Calculated properties

* orthorhombic La<sub>4</sub>ZnGeO [Cmcm, orthorhombic]: DFT-r2SCAN worst-axis ρ<sub>0λ</sub> 28.4 ×10⁻¹⁶ Ω m²
* orthorhombic Sr<sub>3</sub>Pt<sub>2</sub>Zn<sub>9</sub> [Immm, orthorhombic]: DFT-r2SCAN cell volume per atom 20 Å³ per atom
* rhombohedral K<sub>3</sub>Ce<sub>3</sub>PaS<sub>8</sub> [R-3m, rhombohedral]: r2SCAN+rVV10 size of the spin moment per cerium atom with spin-orbit interaction included 0.99 μB, size of the spin moment per protactinium atom with spin-orbit interaction included 0.79 μB, net μ<sub>spin</sub> (SOC) 3.90 μB per formula unit
* RaCu2O2 [I41/amd]: DFT-r2SCAN enthalpy of formation -1.4 eV per atom
* rhombohedral Hf<sub>2</sub>Fe<sub>3</sub>Ge [R-3m, rhombohedral]: DFT-r2SCAN average QTAIM charge of Hf 1.32 e, average QTAIM charge of Fe -0.57 e, average QTAIM charge of Ge -0.93 e
* rhombohedral Pd<sub>3</sub>RhSe<sub>8</sub> [R-3m, rhombohedral]: r2SCAN+rVV10 intensity reflection coefficient at 450 nm 47 %, intensity reflection coefficient at 550 nm 51 %, intensity reflection coefficient at 633 nm 51 %, intensity reflection coefficient at 650 nm 50 %
* Sr13Al14 [C2/m]: DFT-r2SCAN worst-axis ρ<sub>0λ</sub> 89.8 ×10⁻¹⁶ Ω m², transport spin polarization P<sub>t</sub> -3 %
* tetragonal Sc<sub>4</sub>Rh<sub>5</sub>In [P4/mmm, tetragonal]: DFT-r2SCAN shear elastic modulus 68.7 GPa, E 180 GPa, negative ratio of transverse to axial strain 0.31, density 8.14 g cm⁻³, bulk modulus B 155 GPa, elastic anisotropy index Aᵁ 0.04